Computed values

Within r²SCAN+rVV10, the 180° domain wall on (10-10) in wurtzite AlN (the zigzag inversion boundary IDB*, at -3% biaxial strain across the polar axis) (remark: not checked against measurements; small changes of the gap are unreliable) is found to have a theoretical band gap Eg (of a single domain, on the supercell's k-mesh) of 5.31 eV, a theoretical band gap Eg (with the walls, on the supercell's k-mesh) of 5.30 eV, a VBM position relative to the single-domain VBM of -0.02 eV and a conduction band edge energy referenced to the single-domain conduction band edge of -0.03 eV.
Within DFT-r2SCAN, tetragonal (P42/nmc) Hf0.5Zr0.5O2 with Ga on 6.25% of the cation sites, Sc on 6.25% of the cation sites and compensating vacancies on 3.12% of the O sites (stress-free, one quasi-random Hf14Zr14Ga2Sc2O62 cell) (remark: not checked against measurements) is found to have a smallest pseudocubic lattice constant of 5.074 angstrom, a middle pseudocubic lattice parameter of 5.097 angstrom and a max(apc, bpc, cpc) of 5.098 angstrom.
MoCl4 on tetragonal MoSi2(112) with Si termination was studied in RPBE//rev-vdW-DF2 (remark: the same calculation in rev-vdW-DF2 missed its lab check on binding energies), where its free energy of adsorption with harmonic vibrational contributions at 200 °C and 10 Pa equals 0.24 eV, its free energy of adsorption with harmonic vibrational contributions at 300 °C and 10 Pa equals 0.51 eV and its free energy of adsorption with harmonic vibrational contributions at 400 °C and 10 Pa equals 0.79 eV.
The reaction SiH4(g) → SiH3* + H* (dissociative adsorption) at the two atoms of one dimer (bare Ge and bare Ge) on clean Ge(001)-(2×1) surface, εxx = εyy = −3.0% (2.41 nm² cell) was studied in r²SCAN+rVV10 (remark: not checked against measurements), where its pre-reaction adsorption energy, negative when bound equals -0.34 eV and its reaction energy relative to the separated reactants equals -1.52 eV.